First-principles data

diamond cubic Si (Fd-3m), Bi on Si's site next to interstitial N, charge +1, Cs symmetry, local vibrational mode: the highest of 3 by r2SCAN => proportion of the vibrational mode's kinetic energy localised on the nitrogen of the defect 0.78, fraction of the mode's kinetic energy on a Si atom 1.73 Å from the defect's N atom 0.09, fraction of the mode's kinetic energy on a Si atom 1.74 Å from the defect's N atom 0.07, fraction of the mode's kinetic energy on a Si atom 1.75 Å from the defect's N atom 0.06, tilt of the defect N atom's oscillation direction away from ⟨111⟩ 10 °
4H-SiC, defect pair of a vanadium substitutional on Si and interstitial H, 4H polytype, charge 0, Cs symmetry, local vibrational mode: the highest of 3, mainly a stretch of C-H by r2SCAN => proportion of the vibrational mode's kinetic energy localised on the hydrogen of the defect 0.94, fraction of the mode's kinetic energy on a C atom 1.11 Å from the defect's H atom 0.07, angle between the c axis and the displacement of the defect H atom 21 °